Computed values

formula	symmetry	functional	result
Cu3Sc2Y3	Immm, #71	DFT (r2SCAN)	elastic constant (C44) 35.7 GPa; elastic constant (C55) 34.8 GPa; elastic constant (C66) 38.9 GPa
Zn4Pt2LaCa	Amm2, #38	DFT (r2SCAN)	elastic constant (C11) 84.6 GPa; elastic constant (C12) 91.4 GPa; elastic constant (C13) 32.3 GPa; elastic constant (C22) 128 GPa; elastic constant (C23) 58.5 GPa; elastic constant (C33) 108 GPa